First-principles data

Crystal & Symmetry & Functional & Result \\
\hline
Bi$_{3}$Te$_{4}$O$_{10}$Cl$_{5}$ & C2/m, #12 & r2SCAN+rVV10 & Te 5p orbital occupancy per atom 1.9; mean energy of the filled tellurium 5p states measured from the valence band edge -4.71 eV; Cl 3p orbital occupancy per atom 5.6; mean energy of the filled chlorine 3p states measured from the valence band edge -1.74 eV; O 2p orbital occupancy per atom 5.0; mean energy of the filled oxygen 2p states measured from the valence band edge -3.26 eV \\
AcNaFr$_{2}$Br$_{6}$ & Fm$\bar{3}$m, #225 & r2SCAN+rVV10 & Ac 6d orbital occupancy per atom 1.7; Ac 5f orbital occupancy per atom 0.5; mean energy of the filled actinium 5f states measured from the valence band edge -0.63 eV; Br 4p orbital occupancy per atom 5.5; mean energy of the filled bromine 4p states measured from the valence band edge -0.86 eV \\
InLa$_{4}$Ge$_{2}$ & I$\bar{4}$2d, #122 & r²SCAN & In 5p orbital occupancy per atom 2.2; indium 5p band centre (filled states only, Fermi level at zero) -0.81 eV; Ge 4s orbital occupancy per atom 1.4; germanium 4s band centre (filled states only, Fermi level at zero) -7.55 eV; Ge 4p orbital occupancy per atom 3.0; germanium 4p band centre (filled states only, Fermi level at zero) -1.39 eV \\
InHg$_{2}$Eu & Fm$\bar{3}$m, #225 & r²SCAN & In 5s orbital occupancy per atom 1.4; indium 5s band centre (filled states only, Fermi level at zero) -5.31 eV; In 5p orbital occupancy per atom 2.6; indium 5p band centre (filled states only, Fermi level at zero) -2.50 eV \\